First-principles data

With PBEsol ΔSCF on r2SCAN geometries, we obtain for S on O's site next to interstitial Na in α-quartz SiO2 [P3221] (charge -1, atom: Si with 3 O at 1.63 to 1.69 Å and 1 Si at 2.44 Å, part of the defect) (remark: such values missed their lab check; the frozen core may make Si's shifts 10 to 20% too large) a Si 2p core-level shift relative to the perfect crystal of -2.15 eV.